First-principles data

| crystal | space group | case | theory | remark | result |
|---|---|---|---|---|---|
| rhombohedral Hf₂TiN₂ | R-3m | under +2.25% shear between [0001] and [1-100] | r²SCAN | - | lowest optical-branch frequency at the BZ center (negative for an imaginary mode) 79.67 1/cm |
| tetragonal HfAgGa₂ | P4/mmm | - | GGA-PBEsol | - | lowest optical-branch frequency at the BZ center (negative for an imaginary mode) 88.35 1/cm |
| Hf4Mn | I4/m | on the lattice of Ta4Mn | r²SCAN | - | lowest optical-branch frequency at the BZ center (negative for an imaginary mode) 51.81 1/cm |
| Ca4PbTe5 | I4/mmm | - | GGA-PBEsol | - | lowest optical-branch frequency at the BZ center (negative for an imaginary mode) 26.95 1/cm |
| tetragonal CaCu₂O₄ | I4₁/a | - | GGA-PBEsol | - | lowest optical-branch frequency at the BZ center (negative for an imaginary mode) 164.5 1/cm; mean phonon thermal conductivity κph at a temperature of 300 K 14.13 W m-1 K-1; κL (⊥ c, 300 K) 12.92 W m-1 K-1; phonon thermal conductivity along the c-axis at 300 K 16.55 W m-1 K-1; average lattice thermal conductivity of the isotopically pure crystal at 300 K 14.28 W m-1 K-1 |
| monoclinic ordered CdS₀.₇₅Te₀.₂₅ | Cm | -1% uniaxial deformation along [100] | GGA-PBEsol | - | lowest optical-branch frequency at the BZ center (negative for an imaginary mode) 28.93 1/cm |
| orthorhombic TaWMo₄ | Cmmm | under biaxial strain of -3% in the (010) plane | PET-OMat-S (machine-learned potential) | - | lowest optical-branch frequency at the BZ center (negative for an imaginary mode) 136.7 1/cm |
| orthorhombic MnFeSi₈ | Cmmm | - | r²SCAN | doubtful | lowest optical-branch frequency at the BZ center (negative for an imaginary mode) -74.26 1/cm |
| tetragonal Li₂InGaO₄ | I-4 | at 6 gigapascals | r²SCAN | - | lowest optical-branch frequency at the BZ center (negative for an imaginary mode) 150.0 1/cm |
| trigonal Ta₂WSiC₄ | P3m1 | under biaxial strain of +1.6% in the (0001) plane | GGA-PBEsol | - | lowest optical-branch frequency at the BZ center (negative for an imaginary mode) 54.81 1/cm |
| MgAgZn2 | P4/mmm | on the lattice of MgPdZn2 | vdW-DF-cx | - | lowest optical-branch frequency at the BZ center (negative for an imaginary mode) 134.9 1/cm |
| tetragonal TiCo₄Ag₃ | I4/mmm | - | EAM (force field) | - | lowest optical-branch frequency at the BZ center (negative for an imaginary mode) 107.3 1/cm |
| rhombohedral ordered Ga₀.₅Al₀.₅As | R-3m | - | GFN1-xTB (tight binding) | - | lowest optical-branch frequency at the BZ center (negative for an imaginary mode) 111.3 1/cm |
| rhombohedral Te₂Se | R3m | at 1.5 gigapascals | rev-vdW-DF2 | - | lowest optical-branch frequency at the BZ center (negative for an imaginary mode) 94.07 1/cm |
| orthorhombic AuMg₃Zn₂ | Amm2 | - | r²SCAN | - | lowest optical-branch frequency at the BZ center (negative for an imaginary mode) 75.27 1/cm |
| hexagonal CaSiTeO₆ | P-6c2 | - | MACE-MPA-0 (machine-learned potential) | - | lowest optical-branch frequency at the BZ center (negative for an imaginary mode) 54.90 1/cm |